Simulation summary

[r²SCAN] Y3ZrIr8 (R3m): unscreened plasma energy of free electrons = 2.98 eV, least unscreened plasma energy over polarisations = 2.93 eV, lowest plasmon = 15.24 eV, plasmonic quality −ε1/ε2 at 633 nm = 0.18, sunlight absorbed by an opaque piece = 34 %, daylight through a 10 nm film = 11 %
[r²SCAN] SrRu2Ga5 (Immm): unscreened plasma energy of free electrons = 3.95 eV, least unscreened plasma energy over polarisations = 3.06 eV, lowest plasmon = 13.87 eV, plasmonic quality −ε1/ε2 at 633 nm = 0.43, sunlight absorbed by an opaque piece = 41 %, daylight through a 10 nm film = 33 %
[r²SCAN] Sr2HoReO6 (Fm-3m): unscreened plasma energy of free electrons = 2.03 eV, lowest plasmon = 1.04 eV, width of clear window above plasmon = 2.64 eV, sunlight absorbed by an opaque piece = 81 %, daylight through a 10 nm film = 97 %, mean interband ε2 from 800 to 2500 nm = 0.18
[r²SCAN] Ag2CuGeS4 (I-4): unscreened plasma energy of free electrons = 2.29 eV, least unscreened plasma energy over polarisations = 2.15 eV, lowest plasmon = 1.33 eV, width of clear window above plasmon = 0.00 eV, sunlight absorbed by an opaque piece = 73 %, daylight through a 10 nm film = 84 %